DFT results

When Ga<sub>2</sub>Ag<sub>4</sub>Mg<sub>2</sub>OF<sub>13</sub> [Pm] (widely separated impurity pair) is calculated with r²SCAN, the lattice constant a is 7.368 Å, the cell length b is 7.344 Å, the unit-cell parameter c is 10.20 Å and the minimum O–O separation is 3.241 Å.

We ran r²SCAN on W substituting for Mo in Ta5Mo [P-3m1] (1 in 6) and found that its lattice constant a is 4.633 Å, its unit-cell parameter c is 5.682 Å, its average of the 8 shortest interatomic distances from the doping site is 2.828 Å and its change in cell volume per atom is 0.017 %.

We ran r²SCAN on the Zr<sub>Ti</sub> defect in Heusler AlCu<sub>2</sub>Ti (substitution level 1/8) and found that its lattice constant a is 6.011 Å, its average of the 8 shortest interatomic distances from the doping site is 2.685 Å and its change in cell volume per atom is 1.503 %.

When Sn<sub>3</sub>ZrSe<sub>8</sub> [P-1] is calculated with r2SCAN+rVV10, the lattice constant a is 3.810 Å, the cell length b is 6.650 Å and the unit-cell parameter c is 12.96 Å.